Calculated properties

We ran HSEsol on a neutral B interstitial (B<sub>i</sub>) in Ti<sub>4</sub>BTe<sub>2</sub> (space group I4/m) (calculated in a cell of 28 atoms) and found that its density of states within about 0.4 eV of the Fermi level is 0.456 states/eV per atom. We ran PET-OMat-S (machine-learned potential) on Ca substituting for La (next to 4 Fe and 10 Sn) in La3Fe2Sn7 (space group P2/m) (1 in 6) and found that its substitution energy is 0.7 eV. When a neutral C interstitial (C<sub>i</sub>) in FeCo<sub>2</sub>Pt (space group P4mm) (calculated in a cell of 32 atoms) is calculated with optPBE-vdW, the density of states within about 0.4 eV of the Fermi level is 1.022 states/eV per atom, the spin polarisation near the Fermi level is -47.63 %, the net spin moment of the cell is 47.45 μB and the largest spin moment on one atom is 2.623 μB. We ran PBEsol on CuAuIn4 (space group I422) and found that its bulk modulus is 78 GPa. When the (100) surface of CsAlSe<sub>2</sub> (space group C2/c) (slab thickness = 10.6 Å) is calculated with LDA, the ionization potential is 4.9 eV. We ran rVV10 on As substituting for Se (site 5 of 6) in TaW3S2Se6 (space group Pm) (1 in 12) and found that its substitution energy is 1.3 eV. We ran WC on neutral antisite Al on the Mg sublattice (Al<sub>Mg</sub>) in Mg<sub>3</sub>Al<sub>2</sub>Se<sub>6</sub> (space group R3) (calculated in a cell of 33 atoms) (remark: doubtful: the moment doesn't fit the electron count, so bands are partly filled on this k-mesh) and found that its net spin moment of the cell is 0.778 μB and its largest spin moment on one atom is 0.111 μB. When a B atom occupying an O lattice site (B<sub>O</sub>) in MgO<sub>2</sub> (magnesium peroxide) (space group Pa-3) (12.5% B-doped) is calculated with PBEsol+D3(BJ), the net spin moment of the cell is 1 μB and the largest spin moment on one atom is 0.253 μB. We ran PBEsol on the (101) surface of Ti<sub>4</sub>IrRh (space group P4/mmm) (slab thickness = 8.7 Å) and found that its work function is 3.4 eV. When Co<sub>7</sub>Cu (space group Fm-3m) is calculated with LDA, the density of states within about 0.4 eV of the Fermi level is 1.299 states/eV per atom, the spin polarisation near the Fermi level is -61.14 % and the largest spin moment on one atom is 1.587 μB. When neutral antisite In on the Sb sublattice (In<sub>Sb</sub>) (site 4 of 5) in In<sub>7</sub>P<sub>2</sub>Sb<sub>5</sub> (space group Cm) (pure-element reservoirs, 42-atom supercell) is calculated with r2SCAN, the defect formation energy is 1.5 eV. We ran optB86b-vdW on a neutral Se vacancy (site 2 of 3) in TiSn3S5Se3 (space group P1) (24-atom cell, from the pure elements) (remark: doubtful: it includes the strain energy of another functional's geometry) and found that its defect formation energy is 1.2 eV. When the (010) surface of PtNi<sub>2</sub>Ag<sub>3</sub>O<sub>6</sub> (space group C2/m) (slab thickness = 13.5 Å) is calculated with r2SCAN, the density of states within about 0.2 eV of the Fermi level is 0.365 states/eV per atom, the spin polarisation near the Fermi level is 70.35 % and the largest spin moment on one atom is 1.463 μB. When a neutral vacancy on the Ti sublattice (V<sub>Ti</sub>) (next to 4 S and 2 Se) in a sheet of ordered Hf<sub>0.6</sub>Ti<sub>0.4</sub>S<sub>0.8</sub>Se<sub>1.2</sub> (calculated in a cell of 30 atoms) is calculated with r2SCAN (remark: doubtful: the cell, or its vacuum, may be too small for this result), the mean outward shift of the defect site's first shell of neighbours is 0.206 Å and the largest shift of a host atom is 0.693 Å. When BaCuZn<sub>2</sub> (space group R-3m) is calculated with PBEsol, the volume is 23 Å³ per atom. When Ag substituting for Au in BaAu2Ga2 (space group I4/mmm) (1 in 10) is calculated with r2SCAN+SOC (remark: doubtful: it includes the strain energy of another functional's geometry), the substitution energy is 0.9 eV.